Relaxed structures from a DFT study of these cases:
- B on Si's site with added H near the interface of SiO2 on Si0.75Ge0.25(001) strained to Si
- B on Si's site near the interface of SiO2 on Si0.75Ge0.25(001) strained to Si

They can include metastable forms and reference structures, such as a clean host or a free molecule. Learned potentials proposed many of the starting structures, and made any amorphous part.

A periodic cell (BGe20H7O69Si112), relaxed in r2SCAN:
209
Lattice="10.8886 0 0 0 10.8886 0 0.5327 0.1803 30.2467" pbc="T T T"
O 2.819 8.191 0.16
O 8.329 2.702 0.252
Si 4.411 4.11 0.632
Si 1.663 7.095 0.604
Si 3.941 9.314 0.632
Si 1.288 1.274 0.711
Si 9.148 9.1 0.749
Si 7.251 1.558 0.765
Si 9.446 3.772 0.838
Si 7.458 7.373 0.761
Si 2.819 5.407 1.849
Si 5.585 8.196 1.944
Si 2.829 0.032 1.974
Si 8.323 5.517 1.969
Si 0.098 8.195 1.973
Si 5.683 2.762 2.055
Si 8.292 10.842 2.099
Si 0.049 2.599 2.179
Si 4.215 1.396 3.33
Si 1.503 4.062 3.32
Si 4.207 6.769 3.262
Si 1.472 9.547 3.349
Si 7 4.143 3.4
Si 9.699 6.796 3.382
Si 6.853 9.542 3.412
Si 9.614 1.27 3.522
Si 2.873 2.75 4.716
Ge 5.533 5.438 4.747
Si 2.871 8.163 4.659
Si 8.293 8.176 4.717
Si 8.31 2.747 4.783
Ge 0.139 5.398 4.765
Ge 0.123 10.813 4.846
Ge 5.506 10.899 4.794
Ge 1.532 6.826 6.132
Si 4.152 9.491 6.15
Ge 1.516 1.387 6.161
Ge 6.929 1.399 6.178
Si 9.661 4.045 6.188
Si 4.187 4.07 6.159
Ge 6.936 6.832 6.155
Si 9.609 9.465 6.194
Si 5.542 2.744 7.549
Si 2.86 5.435 7.543
Si 8.302 5.421 7.524
Si 11.006 8.147 7.54
Si 5.532 8.181 7.546
Si 2.838 10.861 7.542
Si 8.287 10.87 7.547
Si 11.008 2.709 7.576
Si 9.636 1.333 8.931
Si 4.179 1.371 8.875
Si 1.506 4.064 8.904
Si 6.945 4.071 8.895
Si 4.174 6.823 8.926
Si 9.65 6.783 8.885
Si 1.475 9.505 8.909
Si 6.914 9.524 8.905
Si 8.313 8.165 10.229
Si 2.873 2.727 10.274
Si 8.281 2.714 10.282
Ge 5.551 5.415 10.278
Ge 11.011 5.418 10.285
Si 2.819 8.183 10.318
Ge 10.985 10.824 10.336
Ge 5.513 10.896 10.274
Ge 1.525 1.366 11.693
Ge 6.878 1.398 11.71
Si 9.674 4.02 11.671
Si 4.203 4.06 11.698
Ge 6.939 6.85 11.664
Si 9.607 9.423 11.715
Si 4.161 9.556 11.698
Ge 1.46 6.809 11.753
Si 8.169 5.274 12.951
Si 5.564 8.242 13.022
Si 8.221 10.815 12.988
Si 11.044 2.722 13.072
Si 2.908 5.433 13.072
Si 2.841 10.887 13.142
Si 5.506 2.756 13.159
Si 10.845 8.022 13.183
H 9.05 6.163 13.982
Si 9.602 1.282 14.249
Si 1.407 9.424 14.343
Si 1.521 4.115 14.427
Si 4.268 6.886 14.377
Si 6.927 4.095 14.538
Si 6.946 9.484 14.45
Si 4.162 1.399 14.575
B 9.825 7.004 14.673
Si 10.914 10.782 15.608
Si 8.395 2.658 15.707
Ge 11.025 5.586 15.727
Si 2.827 8.176 15.714
Si 8.453 8.152 15.727
Si 3.01 2.999 15.944
Ge 5.783 5.769 15.856
Ge 5.61 10.903 15.894
O 1.056 0.973 16.285
Si 10.082 3.742 16.919
Si 4.211 4.616 17.08
Si 1.808 6.592 17.108
Si 4 9.609 17.105
Si 9.441 9.753 17.091
Si 7.311 1.162 17.151
Si 0.785 2.098 17.424
O 2.312 2.672 17.456
Ge 7.04 7.204 17.457
O 3.012 5.604 17.632
O 8.358 10.877 17.633
H 3.077 10.537 17.818
O 5.022 3.981 18.342
H 9.627 4.067 18.282
O 1.122 7.229 18.442
O 10.003 8.976 18.427
O 6.811 2.013 18.453
Si 5.421 8.574 18.596
O 11.131 1.304 18.729
Si 6.327 3.416 19.104
O 7.553 4.483 19.143
O 9.617 6.424 19.212
Si 10.65 7.684 19.175
Si 8.03 6.034 19.374
O 5.984 9.879 19.448
O 4.859 7.528 19.743
Si 10.894 1.292 20.326
O 5.849 3.134 20.605
O 9.312 1.236 20.723
O 11.063 8.163 20.665
O 0.667 2.647 20.875
Si 5.649 10.439 20.937
O 0.681 10.82 20.913
O 4.645 0.814 20.986
O 7.755 6.332 20.963
O 3.257 2.998 21.229
Si 4.606 7.683 21.344
Si 4.713 2.365 21.453
O 1.594 5.003 21.611
Si 10.93 9.486 21.584
O 7.028 10.943 21.588
O 3.075 7.277 21.666
O 4.941 9.221 21.749
Si 8.589 0.292 21.837
Si 1.779 3.383 21.775
O 9.345 9.748 21.824
O 5.547 6.705 22.214
Si 7.039 6.124 22.406
Si 2.345 6.112 22.519
O 6.995 4.566 22.869
O 5.206 2.543 22.988
O 0.772 9.238 22.996
O 8.752 0.976 23.285
O 1.51 2.86 23.277
O 3.47 5.28 23.336
O 1.358 6.763 23.613
O 7.751 6.974 23.589
Si 6.202 3.513 23.825
H 1.964 3.266 24.023
Si 0.681 8.122 24.159
O 10.046 7.786 24.503
Si 8.089 1.219 24.73
O 7.201 2.571 24.676
O 5.333 4.377 24.886
Si 3.914 5.138 24.872
Si 8.61 7.238 24.934
O 7.186 10.81 25.145
O 2.74 4.223 25.532
O 1.404 8.672 25.477
O 4.038 6.587 25.562
O 8.754 5.833 25.745
O 9.312 1.449 25.762
O 7.959 8.374 25.899
O 5.439 8.836 25.95
Si 6.885 9.564 26.148
H 2.852 10.642 26.128
O 0.757 2.7 26.385
Si 4.538 7.674 26.655
Si 2.156 9.468 26.664
Si 2.033 3.581 26.836
Si 10.155 2.249 26.877
O 9.361 3.627 27.223
Si 8.976 5.207 27.222
O 3.247 8.419 27.291
O 3.119 2.634 27.564
O 5.294 4.162 27.649
O 6.927 10.191 27.65
O 1.626 4.796 27.813
O 5.392 6.846 27.767
O 1.077 9.964 27.768
O 10.182 6.046 27.939
O 5.369 1.454 27.97
O 7.602 5.383 28.047
O 10.352 1.206 28.11
Si 4.569 2.831 28.245
Si 6.02 5.458 28.327
Si 6.153 0.24 28.719
Si 0.581 5.54 28.791
Si 11.021 10.778 28.798
O 9.914 9.76 29.418
O 1.384 6.741 29.516
O 5.103 10.202 29.538
H 7.707 7.322 29.573
O 7.22 0.942 29.702
O 4.419 3.126 29.833
O 10.92 4.461 29.853
O 5.77 5.369 29.935
H 2.349 2.409 29.981
O 0.973 0.343 30.099

A periodic cell (BGe20H7O69Si112), relaxed in r2SCAN:
209
Lattice="10.8886 0 0 0 10.8886 0 0.5327 0.1803 30.2467" pbc="T T T"
O 2.828 8.198 0.152
O 8.339 2.712 0.253
Si 4.424 4.117 0.643
Si 1.672 7.102 0.603
Si 3.949 9.32 0.631
Si 1.299 1.277 0.709
Si 7.263 1.567 0.767
Si 9.457 3.776 0.846
Si 7.474 7.376 0.765
Si 9.161 9.103 0.755
Si 2.832 5.416 1.849
Si 5.599 8.205 1.94
Si 2.843 0.04 1.974
Si 8.343 5.526 1.976
Si 0.115 8.204 1.976
Si 5.701 2.772 2.061
Si 8.308 10.851 2.097
Si 0.065 2.603 2.179
Si 4.234 1.404 3.33
Si 1.522 4.068 3.318
Si 4.225 6.778 3.259
Si 1.491 9.555 3.349
Si 7.022 4.152 3.403
Si 9.721 6.806 3.388
Si 6.87 9.55 3.409
Si 9.632 1.276 3.522
Si 2.897 2.762 4.715
Ge 5.557 5.452 4.745
Si 2.894 8.173 4.655
Si 8.315 8.192 4.718
Si 8.336 2.758 4.783
Ge 0.167 5.408 4.766
Ge 0.145 10.823 4.844
Ge 5.531 10.911 4.792
Ge 1.565 6.834 6.134
Si 4.177 9.5 6.143
Ge 1.54 1.397 6.155
Ge 6.956 1.411 6.176
Si 4.217 4.083 6.156
Si 9.689 4.056 6.186
Ge 6.964 6.842 6.154
Si 9.632 9.483 6.196
Si 5.577 2.763 7.546
Si 8.332 5.433 7.522
Si 2.903 5.45 7.547
Si 0.139 8.154 7.528
Si 5.561 8.197 7.539
Si 2.868 10.874 7.531
Si 0.152 2.723 7.57
Si 8.32 10.897 7.554
Si 4.212 1.387 8.862
Si 9.665 1.373 8.942
Si 1.544 4.075 8.894
Si 6.981 4.085 8.898
Si 4.23 6.83 8.934
Si 9.68 6.794 8.883
Si 1.5 9.513 8.884
Si 6.945 9.539 8.893
Si 8.321 8.166 10.218
Si 2.915 2.743 10.265
Si 8.338 2.777 10.311
Ge 5.626 5.443 10.303
Ge 11.038 5.41 10.271
Si 2.85 8.196 10.288
Ge 11.019 10.839 10.309
Ge 5.552 10.92 10.258
Ge 1.561 1.372 11.663
Ge 6.915 1.431 11.689
Si 4.254 4.076 11.685
Si 9.682 4.115 11.732
Ge 1.501 6.808 11.713
Ge 7.054 6.812 11.719
Si 9.64 9.429 11.668
Si 4.186 9.572 11.656
Si 5.581 8.226 12.943
Si 8.263 10.829 12.945
Si 11.077 2.736 13.021
Si 2.939 5.432 13.056
Si 10.842 7.988 13.122
Si 2.873 10.89 13.109
Si 5.582 2.809 13.157
Si 8.518 5.575 13.2
Si 9.634 1.306 14.212
Si 4.285 6.916 14.348
Si 1.418 9.408 14.282
Si 1.557 4.09 14.4
B 9.701 6.783 14.401
Si 6.919 9.497 14.36
Si 4.208 1.415 14.533
Si 7.077 4.171 14.461
Si 8.611 8.195 15.378
Si 10.961 10.803 15.537
Ge 11.002 5.563 15.623
Si 8.416 2.657 15.686
Si 2.816 8.174 15.691
Ge 5.799 5.738 15.785
Si 3.035 2.97 15.928
Ge 5.623 10.894 15.857
O 1.085 0.958 16.285
Si 10.114 3.732 16.882
H 8.017 7.795 16.918
Si 4.231 4.595 17.04
Si 1.787 6.553 17.042
Si 9.482 9.734 16.963
Si 7.329 1.133 17.095
Si 3.974 9.643 17.061
Si 0.808 2.093 17.415
O 2.341 2.652 17.449
O 8.349 10.793 17.53
O 3.015 5.584 17.565
Ge 6.777 7.033 17.661
H 3.065 10.608 17.741
H 9.655 4.09 18.236
O 5.076 4.002 18.313
O 9.973 8.883 18.275
O 6.818 1.958 18.417
O 1.086 7.137 18.399
Si 5.28 8.615 18.65
O 11.132 1.31 18.723
Si 6.329 3.346 19.096
Si 10.613 7.634 19.097
O 7.584 4.382 19.228
O 9.553 6.395 19.169
Si 8.012 5.94 19.453
O 5.915 9.872 19.502
O 4.674 7.575 19.774
Si 10.872 1.28 20.315
O 5.805 3.036 20.576
O 11.004 8.159 20.575
O 9.286 1.217 20.706
O 0.633 2.627 20.895
O 0.649 10.796 20.89
O 7.79 6.282 21.03
Si 5.613 10.416 21.006
O 4.573 0.758 21.065
O 3.222 2.982 21.223
Si 4.541 7.669 21.394
Si 4.665 2.327 21.465
Si 10.891 9.453 21.537
O 1.565 4.984 21.638
O 7.001 10.951 21.608
Si 8.571 0.279 21.833
Si 1.751 3.362 21.79
O 3.018 7.286 21.763
O 4.954 9.179 21.831
O 9.31 9.726 21.796
O 5.509 6.632 22.157
Si 7 6.084 22.437
Si 2.299 6.083 22.572
O 6.97 4.522 22.875
O 0.746 9.166 22.934
O 5.163 2.531 22.994
O 8.762 0.953 23.283
O 1.499 2.832 23.292
O 3.443 5.253 23.36
O 7.649 6.951 23.639
O 1.294 6.709 23.664
Si 6.175 3.477 23.836
H 1.948 3.24 24.04
Si 0.623 8.099 24.141
O 9.971 7.801 24.447
Si 8.092 1.192 24.728
O 7.177 2.526 24.668
O 5.322 4.351 24.898
Si 3.905 5.116 24.893
Si 8.568 7.225 24.946
O 7.201 10.775 25.139
O 1.329 8.681 25.455
O 2.735 4.202 25.552
O 4.044 6.574 25.559
O 8.769 5.82 25.741
O 9.308 1.449 25.76
O 7.935 8.345 25.939
O 5.422 8.841 25.962
H 2.822 10.624 26.076
Si 6.875 9.553 26.163
O 0.746 2.696 26.405
Si 2.118 9.464 26.631
Si 4.518 7.673 26.654
Si 10.141 2.246 26.887
Si 2.023 3.574 26.86
O 9.344 3.623 27.23
Si 8.97 5.205 27.228
O 3.203 8.407 27.253
O 3.108 2.63 27.593
O 5.271 4.176 27.654
O 1.063 9.979 27.747
O 6.925 10.202 27.652
O 1.623 4.805 27.816
O 5.364 6.856 27.779
O 10.174 6.044 27.947
O 5.374 1.467 27.969
O 7.584 5.397 28.027
O 10.329 1.204 28.119
Si 4.566 2.837 28.257
Si 6.006 5.469 28.33
Si 6.155 0.253 28.723
Si 0.579 5.548 28.798
Si 11.02 10.782 28.798
O 9.925 9.756 29.421
O 1.383 6.752 29.517
O 5.103 10.213 29.534
H 7.731 7.319 29.575
O 7.224 0.954 29.704
O 4.434 3.128 29.846
O 10.929 4.463 29.857
O 5.778 5.375 29.938
H 2.361 2.417 29.984
O 0.988 0.351 30.085

A periodic cell (BGe20H7O69Si112, charge -1, net moment 1 μB), relaxed in r2SCAN:
209
Lattice="10.8886 0 0 0 10.8886 0 0.5327 0.1803 30.2467" pbc="T T T"
O 2.819 8.184 0.158
O 8.329 2.696 0.253
Si 4.413 4.102 0.637
Si 1.664 7.087 0.609
Si 3.941 9.306 0.639
Si 1.29 1.27 0.716
Si 7.252 1.551 0.771
Si 9.444 3.765 0.846
Si 7.46 7.367 0.768
Si 9.151 9.094 0.755
Si 2.821 5.399 1.852
Si 2.829 0.025 1.98
Si 8.326 5.512 1.978
Si 0.1 8.187 1.979
Si 5.586 8.19 1.951
Si 5.684 2.755 2.061
Si 8.293 10.836 2.104
Si 0.048 2.591 2.185
Si 4.216 1.389 3.338
Si 1.506 4.054 3.326
Si 4.208 6.761 3.269
Si 7.001 4.138 3.407
Si 9.702 6.791 3.393
Si 1.471 9.54 3.356
Si 6.854 9.537 3.42
Si 9.614 1.264 3.53
Si 2.876 2.745 4.725
Si 2.871 8.155 4.665
Si 8.295 8.173 4.729
Si 8.311 2.742 4.791
Ge 0.145 5.391 4.775
Ge 5.535 5.433 4.757
Ge 5.51 10.895 4.803
Ge 0.123 10.806 4.854
Ge 1.539 6.818 6.146
Ge 1.517 1.38 6.167
Ge 6.932 1.397 6.19
Si 9.663 4.039 6.196
Si 4.191 4.066 6.171
Ge 6.941 6.825 6.166
Si 4.153 9.483 6.154
Si 9.608 9.465 6.21
Si 8.306 5.414 7.537
Si 11.002 8.136 7.547
Si 2.84 10.854 7.546
Si 5.549 2.744 7.564
Si 11.01 2.702 7.583
Si 2.871 5.432 7.562
Si 5.533 8.177 7.552
Si 8.289 10.875 7.568
Si 4.181 1.367 8.88
Si 1.507 4.058 8.911
Si 6.952 4.067 8.916
Si 4.198 6.813 8.948
Si 9.649 6.777 8.901
Si 1.476 9.493 8.907
Si 6.908 9.522 8.912
Si 9.636 1.346 8.956
Si 8.287 8.15 10.237
Si 2.877 2.723 10.28
Si 8.303 2.743 10.325
Ge 5.59 5.427 10.317
Ge 11.001 5.39 10.296
Si 2.825 8.176 10.316
Ge 10.986 10.811 10.332
Ge 5.512 10.898 10.286
Ge 1.524 1.352 11.684
Ge 6.886 1.399 11.716
Si 4.219 4.053 11.696
Si 9.637 4.081 11.747
Ge 1.462 6.796 11.736
Ge 7.009 6.801 11.732
Si 9.603 9.405 11.699
Si 4.158 9.549 11.703
Si 11.039 2.712 13.047
Si 5.585 8.232 12.999
Si 8.228 10.802 12.986
Si 2.91 5.42 13.063
Si 2.815 10.865 13.145
Si 5.544 2.784 13.17
Si 8.449 5.536 13.2
Si 10.78 7.94 13.154
Si 9.589 1.292 14.248
Si 1.335 9.383 14.312
Si 1.532 4.073 14.407
B 9.629 6.727 14.383
Si 4.264 6.895 14.356
Si 6.994 4.173 14.489
Si 6.973 9.454 14.451
Si 4.182 1.389 14.552
Ge 10.95 5.537 15.608
Si 10.845 10.739 15.597
Si 8.359 2.665 15.694
Si 8.557 7.998 15.671
Si 2.787 8.167 15.675
Ge 5.766 5.769 15.845
Si 3.023 2.975 15.93
Ge 5.611 10.87 15.873
O 1.017 0.879 16.312
H 9.991 8.066 16.422
Si 10.085 3.706 16.884
Si 1.707 6.591 17.022
Si 7.272 1.171 17.131
Si 4.159 4.646 17.069
Si 3.984 9.581 17.073
Si 9.371 9.741 17.119
Si 0.777 2.057 17.399
O 2.311 2.611 17.426
Ge 7.061 7.207 17.432
O 2.907 5.597 17.578
O 8.325 10.911 17.664
H 3.086 10.514 17.813
H 9.655 4.069 18.249
O 6.716 2.034 18.41
O 4.954 4.049 18.369
O 1.033 7.276 18.351
O 9.856 9.022 18.532
Si 5.427 8.567 18.56
O 11.133 1.308 18.74
Si 6.267 3.437 19.08
O 7.521 4.473 19.133
O 9.593 6.414 19.216
Si 10.591 7.701 19.151
Si 8.005 6.024 19.355
O 5.962 9.876 19.43
O 4.875 7.513 19.72
Si 10.876 1.279 20.323
O 5.811 3.137 20.592
O 11.066 8.147 20.643
O 9.292 1.21 20.715
O 0.628 2.629 20.912
Si 5.633 10.423 20.919
O 0.667 10.809 20.914
O 4.634 0.801 20.986
O 7.742 6.314 20.956
O 3.226 2.967 21.246
Si 4.603 7.665 21.314
Si 4.694 2.353 21.444
O 1.579 4.984 21.618
O 3.073 7.248 21.637
Si 10.921 9.464 21.564
O 7.013 10.911 21.586
O 4.92 9.205 21.73
Si 8.575 0.262 21.825
Si 1.753 3.364 21.79
O 9.336 9.722 21.824
O 5.536 6.697 22.207
Si 7.028 6.112 22.393
Si 2.343 6.097 22.505
O 6.985 4.555 22.866
O 5.197 2.529 22.98
O 0.766 9.22 22.979
O 8.739 0.951 23.275
O 1.491 2.861 23.303
O 3.468 5.268 23.329
O 1.367 6.754 23.607
O 7.739 6.958 23.586
Si 6.193 3.499 23.814
H 1.956 3.275 24.037
Si 0.677 8.11 24.143
O 10.043 7.768 24.489
Si 8.086 1.207 24.719
O 7.195 2.557 24.665
O 5.325 4.357 24.883
Si 3.912 5.128 24.864
Si 8.605 7.225 24.923
O 7.186 10.802 25.152
O 2.736 4.224 25.535
O 1.392 8.665 25.466
O 4.045 6.578 25.552
O 9.314 1.447 25.747
O 8.755 5.823 25.74
O 7.96 8.364 25.893
O 5.44 8.828 25.955
H 2.848 10.627 26.12
Si 6.887 9.553 26.151
O 0.758 2.693 26.389
Si 4.537 7.662 26.651
Si 2.148 9.455 26.655
Si 2.035 3.575 26.84
Si 10.153 2.24 26.87
O 9.358 3.617 27.217
Si 8.978 5.199 27.218
O 3.239 8.403 27.279
O 3.125 2.627 27.559
O 5.302 4.149 27.646
O 6.931 10.178 27.653
O 1.629 4.785 27.821
O 5.387 6.832 27.765
O 1.072 9.954 27.759
O 10.187 6.035 27.931
O 5.37 1.44 27.969
O 7.603 5.38 28.041
O 10.344 1.191 28.098
Si 4.575 2.82 28.245
Si 6.022 5.448 28.327
Si 6.156 0.229 28.724
Si 0.581 5.532 28.796
Si 11.021 10.77 28.795
O 9.919 9.753 29.421
O 1.383 6.734 29.517
O 5.105 10.191 29.539
H 7.712 7.315 29.578
O 7.222 0.937 29.702
O 4.425 3.118 29.83
O 10.913 4.454 29.853
O 5.773 5.358 29.933
H 2.355 2.411 29.993
O 0.983 0.346 30.082

A periodic cell (BGe20H7O69Si112, charge -1, net moment 1 μB), relaxed in r2SCAN:
209
Lattice="10.8886 0 0 0 10.8886 0 0.5327 0.1803 30.2467" pbc="T T T"
O 2.819 8.194 0.159
O 8.33 2.704 0.254
Si 1.665 7.099 0.62
Si 3.939 9.314 0.648
Si 1.294 1.282 0.73
Si 4.413 4.112 0.651
Si 7.253 1.563 0.782
Si 7.462 7.379 0.778
Si 9.15 9.103 0.763
Si 9.444 3.77 0.855
Si 2.82 5.408 1.861
Si 2.83 0.033 1.988
Si 8.323 5.516 1.979
Si 0.097 8.197 1.988
Si 5.584 8.2 1.956
Si 5.684 2.766 2.071
Si 8.291 10.842 2.111
Si 0.045 2.596 2.194
Si 4.214 1.4 3.343
Si 1.504 4.06 3.331
Si 4.206 6.774 3.274
Si 7.004 4.146 3.414
Si 9.695 6.796 3.391
Si 1.474 9.547 3.363
Si 6.855 9.542 3.425
Si 9.609 1.271 3.538
Si 2.873 2.75 4.726
Si 2.872 8.163 4.668
Si 8.293 8.175 4.72
Si 8.307 2.75 4.793
Ge 0.133 5.393 4.772
Ge 5.532 5.439 4.76
Ge 5.503 10.898 4.804
Ge 0.119 10.81 4.857
Ge 1.53 6.823 6.138
Ge 1.515 1.387 6.173
Ge 6.929 1.401 6.189
Si 9.658 4.04 6.202
Si 4.187 4.068 6.171
Ge 6.94 6.835 6.17
Si 4.151 9.487 6.161
Si 9.604 9.459 6.201
Si 2.852 5.43 7.545
Si 8.299 5.414 7.534
Si 11.001 8.143 7.545
Si 2.837 10.856 7.549
Si 8.282 10.857 7.547
Si 5.541 2.746 7.559
Si 11 2.703 7.588
Si 5.525 8.18 7.554
Si 9.625 1.317 8.935
Si 4.178 1.369 8.882
Si 1.502 4.06 8.911
Si 6.946 4.069 8.908
Si 4.159 6.824 8.924
Si 9.645 6.78 8.891
Si 1.474 9.498 8.913
Si 6.914 9.517 8.909
Si 8.31 8.163 10.232
Si 2.872 2.726 10.279
Si 8.282 2.707 10.282
Ge 5.546 5.42 10.279
Ge 11.008 5.411 10.29
Si 2.813 8.179 10.321
Ge 10.979 10.812 10.338
Ge 5.512 10.888 10.277
Ge 1.524 1.361 11.692
Ge 6.88 1.391 11.714
Si 9.665 4.011 11.664
Si 4.207 4.056 11.702
Ge 6.94 6.841 11.665
Si 9.607 9.41 11.724
Si 4.158 9.55 11.701
Ge 1.453 6.807 11.762
Si 8.147 5.241 12.913
Si 5.566 8.241 13.02
Si 8.222 10.805 12.99
Si 11.043 2.726 13.065
Si 2.907 5.427 13.071
Si 2.84 10.88 13.139
Si 5.503 2.75 13.164
Si 10.838 8.015 13.201
H 9.043 6.182 13.998
Si 9.604 1.28 14.246
Si 1.407 9.423 14.338
Si 1.517 4.115 14.427
Si 4.268 6.885 14.375
Si 6.927 4.089 14.523
Si 6.948 9.477 14.454
Si 4.159 1.392 14.573
B 9.815 6.998 14.685
Si 10.911 10.776 15.606
Si 8.391 2.657 15.701
Ge 11.022 5.589 15.728
Si 2.823 8.172 15.713
Si 8.459 8.152 15.733
Ge 5.785 5.758 15.847
Si 3.007 2.995 15.942
Ge 5.61 10.899 15.895
O 1.052 0.962 16.299
Si 10.08 3.741 16.913
Si 7.313 1.163 17.149
Si 4.211 4.614 17.074
Si 1.807 6.583 17.107
Si 3.998 9.603 17.104
Si 9.434 9.754 17.091
Si 0.782 2.1 17.422
O 2.309 2.671 17.459
Ge 7.037 7.2 17.452
O 3.019 5.606 17.639
O 8.365 10.888 17.65
H 3.08 10.528 17.828
O 5.019 3.982 18.344
H 9.623 4.06 18.279
O 1.122 7.222 18.446
O 10.005 8.981 18.433
O 6.811 2.013 18.456
Si 5.419 8.565 18.591
O 11.135 1.316 18.741
Si 6.324 3.416 19.1
O 7.551 4.483 19.159
O 9.613 6.426 19.22
Si 10.649 7.683 19.17
Si 8.024 6.038 19.371
O 5.984 9.866 19.456
O 4.854 7.524 19.751
Si 10.891 1.291 20.331
O 5.843 3.131 20.605
O 9.308 1.231 20.73
O 11.063 8.158 20.666
O 0.657 2.639 20.905
Si 5.648 10.43 20.939
O 0.677 10.817 20.918
O 4.645 0.807 20.992
O 7.754 6.336 20.968
O 3.252 2.987 21.242
Si 4.604 7.679 21.347
Si 4.713 2.36 21.453
O 1.594 4.996 21.625
Si 10.928 9.48 21.582
O 7.025 10.935 21.598
O 3.073 7.273 21.677
Si 8.587 0.284 21.841
Si 1.778 3.376 21.791
O 4.937 9.217 21.759
O 9.343 9.741 21.829
O 5.543 6.702 22.222
Si 7.038 6.125 22.407
Si 2.343 6.109 22.528
O 6.996 4.565 22.872
O 5.209 2.54 22.989
O 0.772 9.235 22.995
O 8.752 0.967 23.291
O 1.517 2.862 23.299
O 3.467 5.279 23.347
O 1.353 6.76 23.62
O 7.744 6.972 23.598
Si 6.203 3.512 23.825
H 1.973 3.275 24.04
Si 0.677 8.122 24.16
O 10.04 7.792 24.501
Si 8.092 1.218 24.736
O 7.203 2.57 24.675
O 5.333 4.372 24.889
Si 3.917 5.138 24.882
Si 8.607 7.24 24.94
O 7.189 10.812 25.159
O 2.743 4.229 25.547
O 1.399 8.672 25.478
O 4.048 6.59 25.565
O 9.318 1.456 25.762
O 8.761 5.837 25.751
O 7.958 8.376 25.907
O 5.44 8.84 25.964
H 2.854 10.636 26.124
Si 6.886 9.567 26.164
O 0.76 2.704 26.394
Si 4.54 7.675 26.665
Si 2.153 9.467 26.667
Si 10.157 2.252 26.884
Si 2.035 3.585 26.852
O 9.361 3.629 27.224
Si 8.979 5.211 27.232
O 3.242 8.416 27.291
O 3.122 2.637 27.573
O 5.296 4.164 27.654
O 6.929 10.194 27.663
O 1.626 4.798 27.825
O 5.39 6.845 27.775
O 1.074 9.971 27.764
O 10.186 6.047 27.945
O 5.37 1.454 27.976
O 7.601 5.388 28.046
O 10.35 1.207 28.112
Si 4.573 2.832 28.257
Si 6.021 5.458 28.34
Si 6.153 0.243 28.737
Si 0.581 5.543 28.81
Si 11.027 10.784 28.808
O 9.924 9.767 29.429
O 1.386 6.744 29.527
O 5.101 10.203 29.547
H 7.706 7.326 29.59
O 7.219 0.95 29.713
O 4.426 3.129 29.842
O 10.915 4.461 29.862
O 5.773 5.368 29.944
H 2.356 2.429 30.01
O 0.995 0.358 30.089
